Calculated properties

rhombohedral Be2Zn3SSe4 (R3m, No. 160), under an applied pressure of 2 GPa | r2SCAN+rVV10 | V/N 19.2 Å^3/atom
tetragonal ZrPtCu2 (P4/mmm, No. 123) | SevenNet-l3i5 (machine-learned potential) | V/N 15.5 Å^3/atom